Simulation summary

Q: What does HSE06 give for Mo at the Si position (Mo_Si) in 4H-SiC [P63mc, no. 186] (4H polytype, charge 0, spin 1, on the quasi-cubic site of Si, about C3v symmetry, nucleus: C with 3 Si at 1.87 Å and 1 Mo at 2.07 Å, 2.07 Å from the atom with the most spin)?
A: The principal ¹³C hyperfine value (smallest in size) is -14.0 MHz, the principal ¹³C hyperfine value (middle in size) is -14.0 MHz, the principal ¹³C hyperfine value (largest in size) is -14.9 MHz and the core-polarization part of the isotropic ¹³C hyperfine coupling is 0.82 MHz.